First-principles data

V4N3 (Fmmm); PET-OMat-S (machine-learned potential); volume 9.6 A^3/atom